## MgSn$_2$O$_3$ [P2$_1$/m], +1.2% [010] uniaxial strain
PBE+D3(BJ) results
calculated band gap E$_g$: 1.3 eV

## NaCl-type magnesium selenide
GW (G0W0@PBE) results
calculated band gap E$_g$: 2.9 eV
expt.: MgSe (zinc blende, F-43m): band gap = 4.05 eV (300 K)